Calculations on a surface Zr atom (bonded to 6 O, and to O of the adsorbate; 1.1 Å below the adsorbate-free surface's top heavy atom; one of 2 alike) beside the adsorbed product of the step MoO2Cl2 → MoO2Cl* + Cl* on bare, unpassivated (1̄11) surface of the monoclinic polymorph of ZrO₂ (at a coverage of 0.75/nm²) with r2SCAN+rVV10 (remark: the product may have lower forms) yield a minimum bond distance r_min(Zr–O) of 2.05 Å, a largest bond length d(Zr–O) of 2.23 Å and a zirconium–oxygen bond distance to the adsorbate of 2.31 Å.
Calculations on one HCl molecule in amorphous SiO2 of low density (at one cell's lowest site, centred 3.21 Å from the nearest atom of the undisturbed glass, closest contact H to O 1.95 Å, at rest) with r2SCAN+rVV10 (remark: the glass is a bond-switching model) yield a highest harmonic frequency from the guest-only partial Hessian of 2750 cm-1, a guest harm. vib. freq. (2nd highest, glass fixed) of 470 cm-1, a 3rd highest harmonic frequency of the guest (host atoms fixed) of 320 cm-1, a 4th highest harmonic frequency of the guest (host atoms fixed) of 100 cm-1, a 5th highest harmonic frequency of the guest (host atoms fixed) of 60 cm-1 and a 6th highest harmonic frequency of the guest (host atoms fixed) of 40 cm-1.
Calculations on cubic W (Im3̄m) (biaxial tension, εxx = εyy, σzz = 0, z ⊥ (111)) with DFT (r2SCAN) yield an elastic strain energy per atom under a biaxial strain of 0.8% of 3.6 meV/atom, an elastic strain energy per atom under a biaxial strain of 2% of 22.0 meV/atom, an elastic strain energy per atom under a biaxial strain of 4% of 85.1 meV/atom, an elastic strain energy per atom under a biaxial strain of 6% of 186.1 meV/atom, an elastic strain energy per atom under a biaxial strain of 8% of 320.3 meV/atom and an elastic strain energy per atom under a biaxial strain of 10% of 482.5 meV/atom.
With one-shot HSE06 on r2SCAN+rVV10 orbitals and geometries, we obtain for a c-HfO₂ (111) slab in vacuum (Fm-3m, 4 cation layers) (symmetry-restricted, without adsorbates) (remark: this method missed its lab check; keeps its phase only while its symmetry is held; the k-mesh can miss a band edge) an ionisation energy from the bulk band edge (mean of both faces) of 7.87 eV.
With r2SCAN + transition-state theory with a kT/h prefactor, we obtain for a Si dangling bond (backed by two O and one Ge) near the interface of SiO2 on Ge(001) (1.1 Å into the amorphous SiO2 from interface 2, total charge +1, reaction: Si-H + H on an anion → bare Si + H2) (remark: one path at one site in one model; the bonds that change differ from those named; the same calculation in HSE06 missed its lab check) a log10 of the backward rate constant in s⁻¹, including ZPE correction, at 125 °C of -3.1 and a log10 of the backward rate constant in s⁻¹, including ZPE correction, at 400 °C of 3.7.
With hybrid DFT (HSE06), we obtain for N_O in amorphous Ga-Zn oxide (Ga:Zn = 1:1) (in place of an O atom that was bonded to Ga at 1.92 and 1.96 Å and Zn at 2.00 and 2.21 Å, Fermi level at the bottom of the conduction band, with 1/2 N₂ and 1/2 O₂ as references) (remark: a learned potential made the glass; not checked against measurements, and a related check on crystals missed; one site in one model) an energy required to form the defect in charge state +1 of 6.81 eV and an energy required to form the defect in charge state -1 of 3.13 eV.
With r2SCAN on HSE06 geometries, we obtain for C_Al in wurtzite AlN (charge +2, spin 1/2, about Cs symmetry, nucleus: Al with 4 N at 1.86 to 1.88 Å, 1.88 Å from the atom with the most spin, mean of 2 alike) (remark: the isotropic part lacks core polarization) an isotropic component of the aluminum-27 hyperfine interaction of -29.9 MHz and a ²⁷Al anisotropic hyperfine constant b (A∥ = a + 2b) of 0.96 MHz.
Calculations on Zn on Si's site next to interstitial H in diamond cubic Si (Fd-3m) (charge -1, Cs symmetry, atom: the defect's H, with 1 Si and 1 Zn as neighbours) with DFT (r2SCAN) yield a highest single-atom vibrational wavenumber with all other atoms frozen of 2193 cm-1, an Einstein-oscillator wavenumber ν̃_E for one atom vibrating along its second-stiffest axis in an otherwise rigid lattice of 629 cm-1 and a lowest vibrational wavenumber from the single-atom partial Hessian (all other atoms frozen) of 341 cm-1.
With r2SCAN-D4/SMD//B3LYP-D4 with 12 explicit outer waters, we obtain for the aqueous deprotonation step [TeO(HO₂)(OH)₄]⁻ → [TeO₂(HO₂)(OH)₃]²⁻ + H⁺ (ligand, in any protonation state: peroxide) (remark: the same calculation in ωB97M-V/SMD missed its lab check; the method's mean absolute error on like measurements is 2.6 log units) an acidity constant pK_a at 25 °C of 8.5.
Calculations on B-for-Si substitution at the (110) twin interface in MnP-type NiSi (one solute per 0.68 nm² of boundary area) with RPBE (remark: not checked against measurements; the fracture surfaces are metastable) yield a solute-induced change in the work of separation per solute atom in the Rice-Wang model, lowest-energy site on either fracture surface (negative = embrittling) of -0.30 eV.
With r2SCAN on r2SCAN+rVV10 geometries, we obtain for a free-standing (011) film of 3 cation layers cut from polar orthorhombic (Pca21) Hf0.5Zr0.5O2 (polar axis c, Hf and Zr in alternate planes, bare, faces named by its polarization as cut) (remark: not checked against measurements; the film left that phase as it relaxed, and what it became depends on the search) a slab energy in excess of the bulk crystal divided by the total area of both surfaces of 1.488 J/m^2, an energy with respect to the bulk monoclinic (P21/c) phase of 1215.2 meV per cation and a vacuum level (VL) offset of the +P face with respect to the −P face of -1.42 eV.
Calculations on wurtzite-type AlN with indium substituted on 8.33% of the cation sites ((0001) film, 0% biaxial strain, Al₄₄In₄N₄₈ SQS cell, homogeneous polarization switching via the h-BN-like structure) with DFT (r2SCAN) (remark: not checked against measurements) yield a transition-state energy for polarization switching, relative to the initial polar state of 476.6 meV per formula unit, an energy of the switched state relative to the initial state, with the dopant sites unchanged of 0.1 meV per formula unit and a spontaneous polarisation along c, taken as half the switched charge of 132.2 μC/cm2.
With harmonic transition-state theory on rev-vdW-DF2, we obtain for the H-elimination step cyclo[CH₂CH₂CH₂CH₂CH₂]* → cyclo[CH₂CH₂CH₂CH₂CH]* + H* on an Ni(111) slab (remark: this method missed its lab check on barriers) a log10(kf/s⁻¹) at 200 °C of 5.8, a log10(kf/s⁻¹) at 300 °C of 6.9, a log10(kf/s⁻¹) at 400 °C of 7.7, a log10 of the reverse rate constant in s⁻¹ at 300 °C, per site at unit coverages of 8.3 and a reactive sticking coefficient at 300 °C (log10) of -4.4.
With TASK, we obtain for an O vacancy with 2 Al in place of Zr and Hf beside it near the interface of orthorhombic Hf0.5Zr0.5O2(100) on amorphous SiO2 (in orthorhombic Hf₀.₅Zr₀.₅O₂, 0.7 Å from interface 1) (remark: one site in one model; shallow levels aren't counted; includes a wider rearrangement of the stack) a thermodynamically stable charge state at EF = E_VBM of orthorhombic Hf₀.₅Zr₀.₅O₂ of 0.00 e and a stable charge state with the Fermi level at the CBM of orthorhombic Hf₀.₅Zr₀.₅O₂ of -2 e.
With DFT (r2SCAN), we obtain for an O atom (bonded to 1 In, 1 Ga and 1 Zn; 2.90 Å from the defect) at an O vacancy holding one H (charge -1; as H on metal; the missing O was bonded to 2 In, 1 Ga and 1 Zn; nearest metals Ga at 1.8 Å, In at 1.9 Å, Zn at 2.6 Å, In at 3.0 Å and Ga at 3.6 Å) in amorphous In-Ga-Zn oxide (In:Ga:Zn = 1:3:2) (remark: not checked against measurements; a learned potential made the glass; it may ionize in a larger cell; metals trap two of the electrons, and in HSE06 such forms are almost never as stable as charge +1; without the cell's charged background, about 0.2 eV higher per unit of positive charge; with the core hole its sign may differ) an O 1s binding energy shift without final-state effects, relative to the O average in the defect-free film of 0.22 eV and a change in the atom's initial-state O 1s binding energy on introducing the defect of 0.20 eV.
Calculations on cubic O₃SrTi (Pm3̄m) (cubic perovskite phase, pure shear stress on the (110) plane in the [001] direction) with DFT (r2SCAN) (remark: in r2SCAN the structure is unstable, or nearly so, even before it's strained) yield a relative volume change at 1.4% shear strain of 0.0 %, a relative volume change at 3.5% shear strain of 0.0 %, a relative volume change at 7% shear strain of 0.1 %, a relative volume change at 10.5% shear strain of 0.2 %, a relative volume change at 14% shear strain of 0.4 % and a relative volume change at 17.5% shear strain of 0.7 %.